the gas-phase reaction Si(SH)4 → Si(SH)3 + SH by a collision-limit estimate on ωB97M-V//PBE0-D3(BJ) (remark: not checked against measurements) -> log10 of an upper bound on the high-pressure rate constant in s⁻¹ (200 °C) -22.1, log10 of an upper bound on the high-pressure rate constant in s⁻¹ (300 °C) -15.0, log10 of an upper bound on the high-pressure rate constant in s⁻¹ (400 °C) -10.1